Calculated properties

crystal, case, theory, remark, result
Ca/Zr co-substituted wurtzite AlN with cation-site fractions of 8.33% Ca and 8.33% Zr, "stress-free, one quasi-random Al40Ca4Zr4N48 cell", LDA, not checked against measurements, lattice constant a 3.189 Å; lattice constant c 5.003 Å
α-MoTe₂, "Mo-site Ti, with the pure elements as reservoirs", rev-vdW-DF2 with HSE06 band edges, not checked against measurements, formation energy with Fermi level in mid gap -0.78 eV; most stable charge with Fermi level in mid gap -1 e
"Hf₀.₅Zr₀.₅O₂ in the polar orthorhombic Pca2_1 structure with Gd replacing 6.25% and Ga replacing 6.25% of the cations, charge-balanced by vacancies on 3.12% of the O sites", "stress-free, one quasi-random Hf14Zr14Gd2Ga2O62 cell", HSE06 on r2SCAN+rVV10 geometries, not checked against measurements; 4f levels left out, theoretical band gap (counting any defect levels) 5.33 eV
two-atom system of uncharged Tc and Pt in free space, "lowest electronic state found, relative to the separate atoms", scalar-relativistic ωB97M-V, "not checked against measurements; lacks spin-orbit coupling, which matters here", interaction energy (1.1 Å apart) 150.3 eV; interaction energy (1.2 Å apart) 91.41 eV; interaction energy (1.3 Å apart) 55.09 eV; interaction energy (1.4 Å apart) 32.73 eV; interaction energy (1.5 Å apart) 19.02 eV; interaction energy (1.6 Å apart) 10.70 eV